DFT results

According to DD-RSH-CAM, Cr at the Zr position (CrZr) in ordered Hf0.5Zr0.5O2 (Cmmm, no. 65) (remark: less sure for a partly filled d or f shell; this method missed its lab check) has a (+2/−1) level relative to the valence band maximum of 1.47 eV, a (+2/−1) level's depth below the conduction band minimum of 5.05 eV, a (−1/−2) level relative to the valence band maximum of 5.13 eV and a (−1/−2) level's depth below the conduction band minimum of 1.39 eV.